Simulation summary

- Ti10PdSb5 in C2, neutral Ti-on-Sb antisite (next to 10 Ti), 32-atom cell, from the pure elements: r2SCAN+D3(BJ)-ATM formation energy 2.29 eV
- La2Rh4AuAs3 in P-4m2, neutral Rh vacancy (site 3 of 3), 30-atom cell, from the pure elements: PBEsol formation energy -0.44 eV
- X2-Sc2SiO5 in C2/c, neutral Si interstitial, 32-atom cell, from the pure elements: HSE06 (remark: doubtful: it includes the strain energy of another functional's geometry) formation energy 5.30 eV
- Al3In3As4Sb2 in Cm, neutral As-site vacancy (V_As) (site 2 of 4), supercell size: 36 atoms, reference: pure elements: r2SCAN (remark: doubtful) formation energy 3.00 eV
- KH3Cu2P2O8F2 in C2/m, neutral H-site vacancy (V_H) (1-fold site), supercell size: 36 atoms, reference: pure elements: LDA (remark: doubtful: it includes the strain energy of another functional's geometry) formation energy 1.84 eV
- InTlSb4 in P6/mmm, neutral antisite Sb on the Tl sublattice (Sb_Tl), supercell size: 36 atoms, reference: pure elements: r2SCAN (remark: doubtful) formation energy 1.23 eV
- Al6InP4As3 in R3m, neutral H at an interstitial site (H_i), supercell size: 42 atoms, reference: pure elements: HSE06 (remark: doubtful: it includes the strain energy of another functional's geometry) formation energy 2.20 eV
- Zn8Zr3Hf in P3m1, neutral Zn-site vacancy (V_Zn) (site 2 of 4), supercell size: 36 atoms, reference: pure elements: PET-MAD-S 1.6 (machine-learned potential) formation energy 2.31 eV
- Tl3AsSe3 in R3m, neutral Se-on-As antisite, 28-atom cell, from the pure elements: PBEsol formation energy 0.97 eV
- MgMoO4 in Cmcm, neutral Cu interstitial, 36-atom cell, from the pure elements: r2SCAN formation energy 2.22 eV
- Ga5RhZr3 in P31m, neutral Zr-site vacancy (V_Zr), supercell size: 27 atoms, reference: pure elements: r2SCAN+SOC (remark: doubtful: it includes the strain energy of another functional's geometry) formation energy 2.51 eV
- BiSnSe in P3m1, neutral Bi-site vacancy (V_Bi) (next to 3 Bi and 3 Se), supercell size: 24 atoms, reference: pure elements: rVV10 formation energy 1.50 eV
- Ga3In3S8 in Imm2, neutral In-site vacancy (V_In) (4-fold site), supercell size: 28 atoms, reference: pure elements: r2SCAN formation energy -0.62 eV
- Hf4ZrC4N in R3m, neutral N interstitial, 40-atom cell, from the pure elements: PET-OMAD-S (machine-learned potential) formation energy 2.33 eV
- Ni2CuAl3 in P21/m, neutral Ni vacancy (site 1 of 2), 24-atom cell, from the pure elements: HSE06 (remark: doubtful: it includes the strain energy of another functional's geometry) formation energy 1.43 eV
- Al3Ag4Co in R3m, neutral Ag-site vacancy (V_Ag) (site 4 of 4), supercell size: 32 atoms, reference: pure elements: PBEsol formation energy 0.93 eV
- Al12NiRu in Amm2, neutral Ru interstitial (Ru_i), supercell size: 28 atoms, reference: pure elements: HSE06 (remark: doubtful: it includes the strain energy of another functional's geometry) formation energy -0.69 eV
- In2CuSe3Cl in P1, neutral Cl-site vacancy (V_Cl), supercell size: 35 atoms, reference: pure elements: LDA (remark: doubtful: it includes the strain energy of another functional's geometry) formation energy 3.13 eV
- CdMgSeTe in Cc, neutral Xe at an interstitial site (Xe_i), supercell size: 32 atoms, reference: pure elements: r2SCAN+rVV10 (remark: doubtful: it includes the strain energy of another functional's geometry) formation energy 3.12 eV
- Mg2Ca6Ba in P4/mmm, neutral Mg-site vacancy (V_Mg), supercell size: 36 atoms, reference: pure elements: PET-MAD-S 1.6 (machine-learned potential) formation energy 0.35 eV
- Zn4AuCa2Si3 in P-4m2, neutral Si-site vacancy (V_Si) (8-fold site), supercell size: 30 atoms, reference: pure elements: PBEsol formation energy 1.44 eV
- Au3Ag2 in I4/mmm, neutral Au vacancy (next to 4 Ag and 8 Au), 25-atom cell, Ag-rich: HSE06 (remark: doubtful: it includes the strain energy of another functional's geometry) formation energy 0.64 eV
- GaIrZr4 in P4/mcc, neutral antisite Zr on the Ir sublattice (Zr_Ir), supercell size: 24 atoms, reference: pure elements: PBEsol formation energy 2.88 eV
- GaIn5P4Sb2 in P3m1, neutral In-site vacancy (V_In) (site 3 of 5), supercell size: 36 atoms, reference: pure elements: mBEEF (remark: doubtful: it includes the strain energy of another functional's geometry) formation energy 1.46 eV